First-principles data

Calculations on FePt8 (space group I4/mmm) with PBEsol yield a net moment of 0.55 μB/atom.

With LAK, we obtain for Fe2PtPdSiGe (space group P4mm) a net moment of 0.75 μB/atom.

Calculations on the (110) L21 MnCu2In surface (8.6 Å thick layer) with PBEsol+SOC yield a net moment of 0.99 μB/atom.

With HISS, we obtain for the (100) surface of ZrWCoSi2 (space group I-4m2) (3.7 Å film) a net moment of 0.20 μB/atom.

Calculations on the (11-20) Fe2CoNi3 surface (space group P-3m1) (7.4 Å thick layer) with HSE06 (remark: doubtful: the cells may be in different spin or electronic states, so their differences needn't come from the stated change) yield a net moment of 1.78 μB/atom.

Calculations on the (110) Nb5Cr4Fe surface (space group P4/mmm) (4.3 Å thick layer) with HSE06 yield a net moment of 0.94 μB/atom.

Calculations on NiMoO4 (space group Cmcm) with PBEsol yield a net moment of 0.33 μB/atom.

With r2SCAN, we obtain for Nb3ReSe8 (space group Cm) a net moment of 0.13 μB/atom.

With r2SCAN, we obtain for RhCo3Ni2 (space group P3m1) a net moment of 1.29 μB/atom.

Calculations on the (100) GdIr2Si2 surface (space group I4/mmm) (6.1 Å thick layer) with PBEsol (remark: not the ground state) yield a net moment of 1.42 μB/atom.

Calculations on V3PtS7Te (space group R3m) with LDA yield a net moment of 0.19 μB/atom.

Calculations on the (110) Hf2FeCu surface (space group Fm-3m) (6.7 Å thick layer) with r2SCAN yield a net moment of 0.07 μB/atom.

Calculations on PtZn4Co4 (space group Cm) with r2SCAN yield a net moment of 0.69 μB/atom.

With WC, we obtain for Fe4PdNi5 (space group Pmmm) a net moment of 1.41 μB/atom.

With HSE06, we obtain for the (100) Ir2CoNi surface (space group I-4m2) (5.4 Å thick layer) a net moment of 0.94 μB/atom.

With PBEsol, we obtain for Ti3CrCuTe8 (space group R3m) a net moment of 0.23 μB/atom.